formula, symmetry, system, theory, remark, highest optical phonon frequency at Γ [cm-1]
GaMnIr2, #123, using the Ir2ZnGa cell parameters, MACE-MPA-0 (machine-learned potential), without LO-TO splitting, 264
Cd2Mg2SSe3, P3m1, -, HSE06, without LO-TO splitting, 355
Li3Ga, Fm-3m, "-3.6% biaxial strain in the (110) plane, other dimensions held", r²SCAN, without LO-TO splitting, 437
LaBrClI, #6, -, r²SCAN, without LO-TO splitting, 211